Computed values

formula & case & theory & remark & harmonic free energy of adsorption at 10 Pa (200 °C) [eV] & harmonic free energy of adsorption at 10 Pa (300 °C) [eV] & harmonic free energy of adsorption at 10 Pa (400 °C) [eV] \\
\hline
CuI on θ-CuAl2(101), Al/Cu termination & - & r2SCAN+rVV10//rev-vdW-DF2 & the same calculation in rev-vdW-DF2 missed its lab check on binding energies & -2.64 & -2.40 & -2.16 \\
cyclo[CH(SiCl3)CHCHCHCH]* on Si-terminated HfSi(210) (b < c < a setting) & - & r2SCAN+rVV10//rev-vdW-DF2 & the same calculation in rev-vdW-DF2 missed its lab check on binding energies & 0.14 & 0.41 & 0.69 \\
CH3C(CH2)CH3 surface species on a NiAl(100) slab with aluminum termination & - & r2SCAN+rVV10//rev-vdW-DF2 & the same calculation in rev-vdW-DF2 missed its lab check on binding energies & -0.40 & -0.14 & 0.13 \\
CH4 adsorbed on the (010) surface of ScSi with mixed Sc/Si termination (lattice parameters c < a < b) & - & optB88-vdW//rev-vdW-DF2 & the same calculation in rev-vdW-DF2 missed its lab check on binding energies & 0.61 & 0.79 & 0.96 \\
Al(acac)Cl2 adsorbed on Al/Cu-terminated η2-CuAl(001) (axes b < c < a) & acac: acetylacetonate & rev-vdW-DF2 & this method missed its lab check on binding energies & -0.87 & -0.55 & -0.24 \\
MoOBr adsorbed on tetragonal MoSi2(110) with mixed Mo/Si termination & - & optB88-vdW//rev-vdW-DF2 & the same calculation in rev-vdW-DF2 missed its lab check on binding energies & -3.95 & -3.65 & -3.35 \\
Al(N(CH3)2)(C2H5)2(ads) on Al-terminated ZrAl3(110) in the D0₂₃ structure & - & r2SCAN+rVV10//rev-vdW-DF2 & the same calculation in rev-vdW-DF2 missed its lab check on binding energies; some starts fell apart, so it may be short-lived & -0.81 & -0.49 & -0.18 \\
Rh(acac)(cod) adsorbed on Rh(211) & acac: acetylacetonate, cod: 1,5-cyclooctadiene & rev-vdW-DF2 & this method missed its lab check on binding energies & -2.12 & -1.80 & -1.49 \\
Ni(Me-amd)2 adsorbed on Al-terminated Ni2Al3(10-11) & Me-amd: N,N'-dimethylacetamidinate & r2SCAN+rVV10//rev-vdW-DF2 & the same calculation in rev-vdW-DF2 missed its lab check on binding energies; some starts fell apart, so it may be short-lived & -3.88 & -3.52 & -3.16 \\
cyclo-C(CHCH3)CHCHCHCH/CoSi2(110) (Co/Si termination) & - & rev-vdW-DF2 & this method missed its lab check on binding energies & -0.66 & -0.33 & -0.01 \\
Al(C2H5)2(acac) adsorbed on Al/Ru-terminated RuAl(110) & acac: acetylacetonate & rev-vdW-DF2 & this method missed its lab check on binding energies & -0.91 & -0.56 & -0.22 \\
SiHBr3 surface species on a Mo5Si3(110) slab with silicon termination & - & optB88-vdW//rev-vdW-DF2 & the same calculation in rev-vdW-DF2 missed its lab check on binding energies & 0.63 & 0.88 & 1.13 \\
H2* on Ir(100) & - & optB88-vdW//rev-vdW-DF2 & the same calculation in rev-vdW-DF2 missed its lab check on binding energies; some starts fell apart, so it may be short-lived & 0.64 & 0.77 & 0.91 \\
chd adsorbed on Si/Ti-terminated Ti5Si3(0001) & chd: 1,3-cyclohexadiene & rev-vdW-DF2 & this method missed its lab check on binding energies; the program warned about an electronic state & -1.15 & -0.85 & -0.56 \\
Rh(acac)3/RhAl(110) (Al/Rh-terminated) & acac: acetylacetonate & optB88-vdW//rev-vdW-DF2 & the same calculation in rev-vdW-DF2 missed its lab check on binding energies & 0.16 & 0.54 & 0.92 \\
CH3OH adsorbed on Si/Ti-terminated C54-TiSi2(131) (axes a < b < c) & - & optB88-vdW//rev-vdW-DF2 & the same calculation in rev-vdW-DF2 missed its lab check on binding energies & -0.17 & 0.06 & 0.29 \\